NaLiCl2 [Pmc21] by r2SCAN+rVV10 → net magnetic moment μ 0.00 Bohr magnetons per atom
ZrPd<sub>3</sub>Zn<sub>2</sub>H [P4/mmm, No. 123] by r²SCAN → net magnetic moment μ 0.00 Bohr magnetons per atom
LaScZr [P-6m2] by r²SCAN → net magnetic moment μ 0.00 Bohr magnetons per atom
KBa<sub>3</sub>Ge<sub>4</sub> [Pmm2, No. 25] by r²SCAN → net magnetic moment μ 0.00 Bohr magnetons per atom